First-principles data

hybrid DFT (HSE06) gives MgHg₄Te₅ (I4̄) a calculated bandgap energy of 0.58 eV.